Within hybrid DFT (HSE06), Cd2Zn in C2/m is found to have a Debye characteristic temperature from elastic data of 133.4 K.